We ran r2SCAN+rVV10 on Cs3DyEr2Se6 (C2/m) and found that its m_h* along a is 0.54 m_e, its hole mass along the b-axis is 0.54 m_e and its hole effective mass m_h* normal to the (001) plane is 4.1 m_e. We ran r2SCAN+rVV10 on orthorhombic Lu2PoS2 (Immm, #71) and found that its m_h* along a is 0.13 m_e, its m_h* (∥ c) is 0.76 m_e and its hole mass along the b-axis is 1.5 m_e. When tetragonal lanthanum molybdenum oxide La2MoO5 (I4/m, #87) is calculated with r2SCAN+U, the hole effective mass m_h* in the (001) plane is 6.0 m_e and the m_h* (∥ c) is 8.7 m_e. We ran DFT-r2SCAN on orthorhombic Y(CO3)(OH) and found that its m_h* along a is 1.3 m_e, its hole mass along the b-axis is 8.0 m_e and its m_h* (∥ c) is 17 m_e. When triclinic C18H22CoN4O16 (P-1, #2) is calculated with r2SCAN+rVV10, the m_h* along a is 21 m_e. When trigonal Gd2H2I3Br (P3m1, #156) is calculated with r2SCAN+rVV10, the hole effective mass m_h* in the (001) plane is 1.3 m_e and the m_h* (∥ c) is 2.1 m_e. When monoclinic bismuth molybdenum oxide Bi3MoO7 (C2, #5) is calculated with r2SCAN+U, the hole mass along the b-axis is 2.8 m_e, the hole mass 12° off [10−1] is 4.6 m_e and the hole mass 11° off [101] is 6.7 m_e. We ran r2SCAN+rVV10 on monoclinic rubidium chromium tin sulfide RbCrSnS4 (Pm, #6) and found that its hole mass along the b-axis is 0.46 m_e and its m_h* along a is 6.9 m_e. When La2MgPtO6 (R-3) is calculated with DFT-r2SCAN, the hole effective mass m_h* in the (001) plane is 2.6 m_e and the m_h* (∥ c) is 1.9 m_e. We ran r2SCAN+rVV10 on triclinic C7H14N4O5S (P1, #1) and found that its hole effective mass at 5° from the b axis is 5.2 m_e and its hole effective mass at 10° from the normal to the bc plane is 49 m_e. When tetragonal Na2AgAsSe4 (I-4, #82) is calculated with r2SCAN+rVV10, the hole effective mass m_h* in the (001) plane is 1.3 m_e and the m_h* (∥ c) is 3.7 m_e. We ran r2SCAN+rVV10 on monoclinic C10H12CoN6O6 (C2/c, #15) and found that its hole mass along the b-axis is 46 m_e.